DFT results

Q: What does DFT-PBEsol give for Hf₂SnSiO₈ (space group I4̄m2) (+1% biaxial strain in the (001) plane)?
A: The theoretical E_gap is 3.45 eV.

Q: What does DFT-PBE give for an ultrathin sheet of TiSnS₄ (-1.2% biaxial strain in its plane)?
A: The average distance from each atom to its closest neighbor is 2.476 angstrom, the thickness excluding van der Waals radii is 2.942 angstrom, the minimum distance from S to its nearest neighbors is 2.447 angstrom and the longest S bond length in the first coordination shell is 2.611 angstrom.

Q: What does DFT-PBE give for CrFeCo₄Ge₂ (space group R3̄m) (on the lattice of CrFeRh4Ge2)?
A: The magnetic moment is 1.26 Bohr magnetons per atom.

Task: estimate the DFT-PBEsol result for SnSi2O6 (space group C2/c) (-0.5% biaxial strain in the (100) plane).
Answer: longest O bond length in the first coordination shell 1.680 angstrom and strain perpendicular to the (100) plane 0.331 %

Task: estimate the rigid-ion Morse (force field) result for LiScO₂ (space group R3̄m).
Answer: G_VRH 51.76 GPa, VRH Young's modulus 136.3 GPa, C11 300.3 GPa, C12 105.8 GPa, C13 57.78 GPa and C33 151.1 GPa

Task: estimate the DFT-PBE result for a sheet of Ge3Si3P4As2 (+4% biaxial strain in its plane).
Answer: conduction band minimum below the vacuum level 3.97 eV

Q: What does DFT-PBEsol give for PdNiGeSi (space group Pm)?
A: The a is 5.459 angstrom, the b is 3.418 angstrom, the cell parameter along the c axis is 5.920 angstrom, the crystallographic density D_x is 7.993 g/cm3, the average distance from each atom to its closest neighbor is 2.355 angstrom and the conventional unit cell angle β is 90.44 deg.

Q: What does DFT (LDA) give for Ga₃P₂As (space group P3m1)?
A: The average volume per atom is 20.5 Å^3/atom.

Q: What does DFT-PBEsol give for SnSi₃O₈ (space group P3)?
A: The theoretical direct gap E_g,dir is 3.445 eV.

Q: What does DFT-PBE give for Al₃PAs₂ (space group P3m1)?
A: The electron effective mass is 0.33 m_0.

Task: estimate the MACE-MPA-0 (machine-learned potential) result for Mg₆CoNi₂ (space group P2) (+2% biaxial strain in the (001) plane).
Answer: average volume per atom 17.7 Å^3/atom

Q: What does DFT (r2SCAN) give for PtNiSi (space group F4̄3m) (remark: doubtful: it includes the strain energy of another functional's geometry)?
A: The formation energy from the elements is -0.18 eV/atom.